Crystal  Space group  Case  Method  Remark  Result
Co  P63/mmc  shear plane (10-10), shear direction [-12-10], remaining stresses zero  DFT (PBEsol)  -  lowest vibrational frequency of a small supercell strained 10.5% in shear (rigid translations removed, imaginary shown as negative) 3.53 THz
CoFe  Pm-3m  under uniaxial tension along [111], all other stress components relaxed  DFT (PBEsol)  -  lowest normal-mode frequency of a small supercell at tensile strain ε = 12.5% (centre-of-mass translations omitted, negative for an unstable mode) 3.21 THz; lowest normal-mode frequency of a small supercell at tensile strain ε = 17.5% (centre-of-mass translations omitted, negative for an unstable mode) 1.66 THz
VAl3  I4/mmm  D0₂₂, ideal tension in [100], relaxed transverse and shear stresses  DFT (r2SCAN)  run without spin, though a magnetic state lies lower at the highest stress; past the first instability in r2SCAN  lowest normal-mode frequency of a small supercell at tensile strain ε = 13.8% (centre-of-mass translations omitted, negative for an unstable mode) -0.86 THz
CuBe  Pm-3m  under uniaxial tension along [111], all other stress components relaxed  DFT (r2SCAN)  -  lowest normal-mode frequency of a small supercell at tensile strain ε = 7.5% (centre-of-mass translations omitted, negative for an unstable mode) 2.55 THz; lowest normal-mode frequency of a small supercell at tensile strain ε = 10% (centre-of-mass translations omitted, negative for an unstable mode) 1.59 THz